| formula | space group | system | method | result |
|---|---|---|---|---|
| trigonal AlCl6MgRb | P-31c, #163 | - | r²SCAN+rVV10 | calculated band gap 5.79 eV |
| BaAuIn2Ga | I4mm | - | r2SCAN | states at the Fermi level per eV per atom of its element (Ba 5d) 0.43; states at the Fermi level per eV per atom of its element (Au 5d) 0.078; states at the Fermi level per eV per atom of its element (In 5s) 0.076; states at the Fermi level per eV per atom of its element (In 5p) 0.35; states at the Fermi level per eV per atom of its element (Ga 4s) 0.029; states at the Fermi level per eV per atom of its element (Ga 4p) 0.32 |
| tetragonal Al3CuLa | I-4m2, #119 | - | r2SCAN | nearest neighbours (Al–Al) 2.57 Å; nearest neighbours (Cu–Al) 2.57 Å; nearest neighbours (La–Al) 3.29 Å |
| orthorhombic NbTa14Ti | Cmmm, #65 | - | r2SCAN | interband ε2 (0.5 eV) 59; interband ε2 (0.75 eV) 18; interband ε2 (1 eV) 12; interband ε2 (1.25 eV) 10; interband ε2 (1.5 eV) 8.4; interband ε2 (2 eV) 6.2 |
| tetragonal CuLi2O4Sc | I-4m2, #119 | - | r2SCAN | calculated least direct gap 0.50 eV |
| Rb2GeSe3 | C2/m | - | r²SCAN+rVV10 | nearest neighbours (Ge–Se) 2.30 Å; nearest neighbours (Rb–Se) 3.35 Å |
| rhombohedral As8CuPt3 | R-3, #148 | - | r2SCAN | volume 18.0 Å³ per atom |
| CsUNpO6 | Imma | 237Np Mössbauer spectrum | r2SCAN | isomer shift against NpAl2 (Np) -38 mm/s |
| monoclinic Pd8SbSe2 | C2/m, #12 | - | r2SCAN | unscreened plasma energy of free electrons 3.15 eV; least unscreened plasma energy over polarisations 2.74 eV; plasmonic quality −ε1/ε2 at 633 nm 0.39; sunlight absorbed by an opaque piece 37 %; daylight through a 10 nm film 29 %; width of hyperbolic range 0.00 eV |
| trigonal Cl7Lu3S | P3m1, #156 | - | r²SCAN+rVV10 | energy above hull 36 meV/atom; cohesive energy 4.91 eV/atom; density 4.48 g/cm³ |
| KSrInCl6 | P-31c | - | r²SCAN + SOC | valence spin splitting 0.00 meV; valence spin splitting coefficient α 0.00 eV Å; conduction spin splitting 0.00 meV; conduction spin splitting coefficient α 0.00 eV Å |
| Nd2BC | C2/m | - | r²SCAN+rVV10 | states at the Fermi level per eV per atom of its element (Nd 5d) 0.75; states at the Fermi level per eV per atom of its element (B 2p) 0.18; states at the Fermi level per eV per atom of its element (C 2p) 0.16 |